K3BiNp2Se6 in #12 by r²SCAN+rVV10 shifted to the HSE06 gap → threshold energy for direct absorption of 10 per micrometer 2.89 eV